DFT results

Compound; Symmetry; System; Functional; Remark; Highest stable defect charge state [e]; Lowest stable charge state [e]
Aurivillius-phase SrBi2Ta2O9; Cmc21; P on O's site, on the 8b site with 1 Ta neighbours at a mean 1.89 Å; HSE06; not checked against measurements; 7; -1